Computed values

Formula & Symmetry & Method & Remark & Heat of formation [eV atom⁻¹] & experimental value \\
\hline
Ga$_2$PdPtTi$_2$ & P$\bar{6}$m2 & PET-MAD-S 1.6 (machine-learned potential) & - & -0.79 & - \\
Al$_3$As$_2$InN$_2$ & P3m1 & PET-OMat-S (machine-learned potential) & - & -0.31 & - \\
molybdenum hemicarbide (Mo$_2$C) & P$\bar{3}$1m & PET-OMAD-S (machine-learned potential) & - & -0.20 & Mo2C (phase not stated): formation enthalpy -10.9 kcal/mol, or -0.158 eV/atom (298 K) \\
AuBr$_4$Cl$_2$Cs$_2$Cu & I4/mmm & PET-MAD-S 1.6+D3(BJ) (machine-learned potential) & - & -1.31 & - \\
GeSc$_2$Se & R$\bar{3}$m & LDA & doubtful: it includes the strain energy of another functional's geometry & -1.34 & - \\
BGaP$_2$Si$_4$ & I$\bar{4}$ & mBEEF & - & -0.05 & - \\
Ca$_2$Mg$_6$Y & P6/mmm & PET-OMat-S (machine-learned potential) & - & -0.06 & - \\
Ba$_3$Lu$_2$O$_6$ & I4/mmm & PBEsol & - & -3.07 & - \\
Pt4Ni4Ga & I4/mmm & PET-OMat-S (machine-learned potential) & - & -0.23 & - \\
BrPZn$_2$ & I$\bar{4}$2d & AM05 & - & -0.38 & - \\
Ba$_2$S$_5$SnSr$_2$ & Cm & vdW-DF2 & - & -2.21 & - \\
N$_6$Zn & C2 & optPBE-vdW & doubtful: it includes the strain energy of another functional's geometry & 0.36 & N6Zn (phase not stated): formation enthalpy 52 kcal/mol, or 0.322 eV/atom (298.15 K) \\